LiTiSi2O6 clinopyroxene (C2/c)
functional: r2SCAN+U
remark: the magnetic order is undecided
total magnetic moment per atom: 0.1 μ_B/atom

Cs2Ge5 (P63/mmc)
functional: r2SCAN meta-GGA
total magnetic moment per atom: 0.0 μ_B/atom

Cs3AuSn4 (Pmmn)
functional: DFT (PBE)
total magnetic moment per atom: 0.0 μ_B/atom

CuAuI2 (Cmme)
functional: r2SCAN+rVV10
total magnetic moment per atom: 0.0 μ_B/atom

MgWMoO4 (Ima2)
functional: r2SCAN+U
total magnetic moment per atom: 0.0 μ_B/atom

NiCr2O4 (Imma)
functional: r2SCAN meta-GGA
total magnetic moment per atom: 0.1 μ_B/atom
lab value: NiCr2O4 (spinel): saturation moment per atom = 0.0471 μB (4.2 K, at 10 kOe)

LaCeTeF4 (P63mc)
functional: r2SCAN+U
remark: the magnetic order is undecided
total magnetic moment per atom: 0.1 μ_B/atom

MnZrO3 (R-3)
functional: r2SCAN meta-GGA
total magnetic moment per atom: 0.0 μ_B/atom

NiC2N2H8(C2O4) (C2/m)
functional: r2SCAN+rVV10
total magnetic moment per atom: 0.0 μ_B/atom

Ti2ZnC MAX phase
functional: r2SCAN meta-GGA
total magnetic moment per atom: 0.0 μ_B/atom

HfZrRe2Tc2 (R3m)
functional: r2SCAN meta-GGA
total magnetic moment per atom: 0.0 μ_B/atom

Ca2H2O (P-3m1)
functional: r2SCAN+rVV10
total magnetic moment per atom: 0.0 μ_B/atom

RbPd2Pb (R-3m)
functional: r2SCAN meta-GGA
total magnetic moment per atom: 0.0 μ_B/atom

C6H3O2NCl2 (P21/m)
functional: r2SCAN+D4
total magnetic moment per atom: 0.0 μ_B/atom

Cs2In2ClF5 (I4mm)
functional: r2SCAN+rVV10
total magnetic moment per atom: 0.0 μ_B/atom

IrSbSe2S (Pnma)
functional: r2SCAN+rVV10
total magnetic moment per atom: 0.0 μ_B/atom

Mg2AlCr3O8 (R-3m)
functional: r2SCAN+U
total magnetic moment per atom: 0.0 μ_B/atom

Na2CuBe3P3 (R3m)
functional: r2SCAN+rVV10
total magnetic moment per atom: 0.0 μ_B/atom

Mo3N4Te7I4 (P1)
functional: r2SCAN+rVV10
total magnetic moment per atom: 0.0 μ_B/atom

GeSiH2Cl6 (P3)
functional: r2SCAN+rVV10
total magnetic moment per atom: 0.0 μ_B/atom

PdAu3Bi2 (R-3m)
functional: r2SCAN meta-GGA
total magnetic moment per atom: 0.0 μ_B/atom

Ba3PtSe5 (P63/mcm)
functional: r2SCAN+rVV10
total magnetic moment per atom: 0.0 μ_B/atom

Li2VCoAs2 (P-4m2)
functional: r2SCAN meta-GGA
total magnetic moment per atom: 0.0 μ_B/atom

Ni2TeI (P4mm)
functional: r2SCAN meta-GGA
remark: the magnetic order is undecided
total magnetic moment per atom: 0.0 μ_B/atom